DFT-PBEsol run on Mo₂GeSi₃ (C2) finished: lowest optical phonon frequency at Γ (imaginary shown as negative) = 139.9 1/cm
BEEF-vdW run on Ga₂InMn₂ (Cmmm) (remark: not the ground state) finished: DOS within ~0.2 eV of E_F = 0.483 states/eV per atom, spin polarisation of the electronic states near the Fermi level = -16.84 %, largest single-site spin moment (m_max) = 3.454 μ_B